DFT-r2SCAN run on monoclinic P21/c ZrO2 with 12.5% cation-site Y doping and 3.12% of O sites vacant for charge compensation, coherent with the (111) plane of the polar phase at +2% biaxial strain, in its own most stable orientation, one SQS supercell (Zr28Y4O62) (remark: not checked against measurements; the polar phase is strongly distorted; a more distorted form of the stress-free polar phase is lower) finished: total energy difference with respect to the Pca2_1 ferroelectric film = -11.1 meV per formula unit
HSE06 on r²SCAN+rVV10 geometries run on polar orthorhombic (Pca21) ZrO2 with Ti on 12.5% of the cation sites, coherent with the (111) plane of the polar phase at -2% biaxial strain, in its own most stable orientation, one SQS supercell (Zr28Ti4O64) (remark: not checked against measurements) finished: total energy difference with respect to the Pca2_1 ferroelectric film = -0.6 meV per formula unit